Crystal & Symmetry & Case & Method & Result \\
\hline
chromium cobalt nickel boride (Cr4CoNiB4) & Pmmn & 2 + 2 superlattice & r²SCAN & atomic volume 8.6 Å³ per atom \\
nickel nitride (Ni8N) & Fm-3m & - & r²SCAN & magnetic moment per atom 0.38 μB/atom \\
BaSrCaMg intermetallic & Pmm2 & 3 + 3 superlattice & OFR2 & density of electronic states g(E) within roughly 0.4 eV on either side of the Fermi level 1.142 states/eV per atom \\
CoFeAl4 intermetallic & P4/mmm & - & GGA-PBEsol & bulk modulus B0 153 GPa \\